Simulation summary

HSE06 gives spinel MgAl2S4 a formation enthalpy of -1.34 eV per atom.
r²SCAN predicts that uranium iridium silicide (U3Ir2Si4) [#12] has a formation enthalpy of -0.70 eV per atom.
r2SCAN+rVV10 predicts that KMnBi [P4/nmm] has a formation enthalpy of -0.40 eV per atom.
r²SCAN gives yttrium zinc silicide (YZnSi) [#194] a formation enthalpy of -0.73 eV per atom.
LDA predicts that LaCuP [P63/mmc] has a formation enthalpy of -1.06 eV per atom.
r²SCAN gives barium actinium bismuth oxide (Ba2AcBiO6) [#148] a formation enthalpy of -2.56 eV per atom.
r2SCAN+rVV10 gives mercury gold selenide (HgAu2Se2) [#92] a formation enthalpy of -0.09 eV per atom.
PBE gives intermetallic Ti8Rh [#148] a formation enthalpy of -0.18 eV per atom.
r²SCAN gives CaMg(PO4)F [#15] a formation enthalpy of -3.24 eV per atom.
r2SCAN+U predicts that low-temperature clinopyroxene LiVSi2O6 has a formation enthalpy of -2.90 eV per atom.
r²SCAN gives molybdenum chromium boride (MoCrB4) [#160] a formation enthalpy of -0.38 eV per atom.
HSE06 gives LiBO2 [#4] a formation enthalpy of -2.47 eV per atom. Experimentally, LiBO2 (P21/c) has a formation enthalpy of -1017.9 kJ/mol.
r²SCAN gives intermetallic MgPdCuAu [#129] a formation enthalpy of -0.41 eV per atom.
r2SCAN+U gives sodium scandium vanadium oxide (NaScV3O5) [#10] a formation enthalpy of -2.54 eV per atom.
r²SCAN gives intermetallic Li2Pd [#191] a formation enthalpy of -0.34 eV per atom.
rev-vdW-DF2 gives Se3Br2 [C2/m] a formation enthalpy of 0.05 eV per atom.
r²SCAN predicts that intermetallic PaSc [#141] (nonmagnetic calculation) has a formation enthalpy of 0.13 eV per atom.
r²SCAN gives CuCdPS4 [#33] a formation enthalpy of -0.44 eV per atom.
r2SCAN+U gives lithium cobalt chromium oxide (Li3CoCr2O6) [#12] a formation enthalpy of -2.17 eV per atom.
PBE gives AgBi3Te3S2 [R3m] a formation enthalpy of -0.23 eV per atom.
r2SCAN+rVV10 gives Hg2SiSe4 [#82] a formation enthalpy of -0.37 eV per atom.
r2SCAN+rVV10 predicts that Nb9O18I10 [#12] (nonmagnetic calculation) has a formation enthalpy of -2.15 eV per atom.
PBE gives nickel manganese fluoride (Ni3Mn2F10) [#12] a formation enthalpy of -1.92 eV per atom.
r2SCAN+D4 gives (S2Cl2)(POCl3) [#1] a formation enthalpy of -0.80 eV per atom.
r²SCAN gives Tl2ZnSiTe4 [#121] a formation enthalpy of -0.36 eV per atom.
r2SCAN+rVV10 predicts that mercury sulfide (Hg3S2) [#12] has a formation enthalpy of -0.13 eV per atom.
PBE gives calcium germanide (Ca7Ge) [#225] a formation enthalpy of -0.01 eV per atom.
r²SCAN gives Li3SbS4 [#215] a formation enthalpy of -0.97 eV per atom.
r²SCAN predicts that A15 Mo3Ir has a formation enthalpy of -0.10 eV per atom.
r2SCAN+U predicts that strontium silver iron oxide (Sr2AgFeO6) [#87] has a formation enthalpy of -1.77 eV per atom.
PBE predicts that BaHI [#129] has a formation enthalpy of -1.24 eV per atom.
r2SCAN+U+rVV10 predicts that Cr(OH)2F·H2O [#4] has a formation enthalpy of -1.59 eV per atom.